{"compound": "Sn2Si", "space_group": "Imma, no. 74", "method": "MACE-MPA-0 (machine-learned potential)", "formation energy from the elements [eV/atom]": 0.1}
{"compound": "Sn2PAs", "space_group": "R3m, no. 160", "method": "r2SCAN", "formation energy from the elements [eV/atom]": 0.0}
{"compound": "SrPbF6 (strontium hexafluoroplumbate(IV))", "space_group": "Fm-3m, no. 225", "method": "r2SCAN+SOC", "formation energy from the elements [eV/atom]": -2.9}
{"compound": "CuIr2Sc3", "space_group": "P4/mmm, no. 123", "method": "HSE06", "formation energy from the elements [eV/atom]": -0.9}
{"compound": "CaSb2O6 (calcium metaantimonate)", "space_group": "C2/m, no. 12", "method": "WC", "remark": "doubtful: it includes the strain energy of another functional's geometry", "formation energy from the elements [eV/atom]": -1.8}
{"compound": "Ti4ZrCu", "space_group": "P4/mmm", "method": "vdW-DF2", "formation energy from the elements [eV/atom]": 0.0}
{"compound": "Cd2AuHf", "space_group": "F-43m, no. 216", "method": "RPA@r2SCAN", "formation energy from the elements [eV/atom]": -0.2}
{"compound": "Bi2Cu4Ca", "space_group": "R-3m, no. 166", "method": "PBEsol", "formation energy from the elements [eV/atom]": -0.1}
{"compound": "In2Ga4Te3SSe2", "space_group": "Cm", "method": "rVV10", "formation energy from the elements [eV/atom]": -0.4}
{"compound": "wurtzite zinc telluride", "method": "SOGGA", "formation energy from the elements [eV/atom]": -0.3, "measured": "ZnTe (F-43m): formation enthalpy -28.1 kcal/mol (298 K)"}
{"compound": "SnNbHf", "space_group": "I4/mmm, no. 139", "method": "PET-MAD-S 1.6 (machine-learned potential)", "formation energy from the elements [eV/atom]": -0.4}
{"compound": "Al2Au2S2TeSe", "space_group": "P1, no. 1", "method": "vdW-DF-cx", "remark": "doubtful: it includes the strain energy of another functional's geometry", "formation energy from the elements [eV/atom]": -0.5}